Computed values

Calculations on a 2-atom Ru cluster on TiN(111), with a full layer of F in the places of the next N (lowest form found, including any reaction with the surface) with r2SCAN+rVV10 (remark: this method missed its lab check; it reacts with the surface, and a lower structure may well be missing; an idealized termination) yield a binding energy per atom against isolated adatoms (positive if bound) of 1.04 eV, an energy per atom relative to the bulk metal of 3.03 eV and a binding energy per atom against free atoms (positive if bound) of 3.64 eV.